Computed values

Q: What does r2SCAN+rVV10 give for the band of the bend of OH bonded to Hf and Si (one mode per cell) at the reacting site before the step O-HfBr3* + H2S → O-HfBr2(SH)* + HBr (earlier: HfBr4 binds at O-H and loses Br as HBr) on α-cristobalite SiO2(101) with 4.9 single silanols per nm² (1.6 nm² cell) (remark: not checked against measurements)?
A: The per-cell infrared absorption intensity for light polarized normal to the surface is 99 km/mol.